Calculated properties

| compound | space group | method | shear modulus of elasticity [GPa] | Young modulus [GPa] |
|---|---|---|---|---|
| PbGaF₇ | P2₁, #4 | r2SCAN | 44 | 93 |
| MnRu₃Ga₄ | R3̄m, #166 | r2SCAN | 85 | 223 |
| CoGaAl2O6 | R3 | r2SCAN | 144 | 363 |
| NaTi₇V₇O₂₄(SO₄) | P1, #1 | r2SCAN+U | 43 | 115 |
| PbLuO₂ | R3̄m, #166 | r2SCAN | 43 | 114 |
| Ra₃ZnTe₄ | Pnma, #62 | r2SCAN+rVV10 | 12 | 32 |
| Hf₆Zr₄SnO₂₁ | P1̄, #2 | r2SCAN | 79 | 206 |
| Lu2O2Te | P21/m | PBEsol | 33 | 89 |
| ordered La₂SiTe₀.₅S₀.₅ | R3̄m, #166 | r2SCAN+rVV10 | 34 | 86 |
| Nb₂Ge | Pnnm, #58 | r2SCAN | 94 | 240 |
| Y₂AlSiO₅N | C2, #5 | r2SCAN | 70 | 178 |
| HfNbSi₂N₅ | R3m, #160 | r2SCAN | 95.2 | 223 |
| TiCrFe2Sb2 | I-42d | PBEsol | 57 | 153 |
| Re₃CoSi₄ | R3, #146 | r2SCAN | 128 | 329 |
| NaAu₅ | P6/mmm, #191 | r2SCAN | 32 | 87 |
| Sr₂Ga | Pnma, #62 | r2SCAN | 11 | 29 |
| TaWMnSi₆ | I4mm, #107 | r2SCAN | 164 | 382 |
| BaCu₂O₄ | Cmmm, #65 | r2SCAN+rVV10 | 29 | 77 |
| Zr2Ta3C4Bi2 | P-3m1 | PBEsol | 61 | 155 |
| PbZrO₃ | R3̄, #148 | r2SCAN | 23 | 57 |
| CaCu₃Zn₃N | I4/mmm, #139 | r2SCAN | 49 | 128 |
| Sr12GeAs3N4 | P21/m | r2SCAN | 31 | 77 |
| Cu₂ZnSiSe₃S | Cm, #8 | r2SCAN | 33 | 86 |
| Ni23OsO24 | P-3m1 | r2SCAN+U | 96 | 251 |
| Ba₂Cu₂Ga | Immm, #71 | PBEsol | 12 | 32 |
| Zn₂SbBr₂ | P2₁, #4 | r2SCAN | 18 | 44 |
| Ir₆Pt₂B₈IBr₂ | P1̄, #2 | r2SCAN | 22 | 57 |
| HfTi₂Hg₄ | I4/mmm, #139 | r2SCAN | 39 | 103 |
| KNi2Si2 | I4/mmm | r2SCAN | 20 | 50 |
| La₅Zn₃P₃O₅Br₂ | P4/nmm, #129 | r2SCAN | 33 | 80 |
| CsTmZrSe₄ | P1̄, #2 | r2SCAN+rVV10 | 16 | 41 |
| Rh₂Pd₆ZnIn₇ | Fd3̄m, #227 | r2SCAN+rVV10 | 47 | 129 |